DFT results

formula	space group	method	remark	energy of formation [eV/atom]
Ca5MgSSe5	Cm	PET-OMat-S+D3(BJ) (machine-learned potential)	-	-1.98
MgBeHg2Te4	I-42m	r2SCAN meta-GGA	-	-0.46
VCo₃Al₂	P4/mmm	DFT (PBEsol)	-	-0.45
Sc4PtIr3	I4/mmm	DFT-LDA	doubtful: it includes the strain energy of another functional's geometry	-1.07